First-principles data

rhombohedral Al2C3N6 (R-3c, rhombohedral) / DFT (LDA) / V/N: 10 Å³ per atom